First-principles data

* CuAl2Cl7 (space group Cc): r2SCAN+rVV10 density 2.49 g/cm³, energy above competing phases 32 meV/atom, cohesive energy 3.66 eV/atom
* lithium thallium bismuth fluoride LiTl2BiF6 (space group Fm-3m): DFT-r2SCAN density 7.59 g/cm³, energy above competing phases 55 meV/atom, cohesive energy 3.70 eV/atom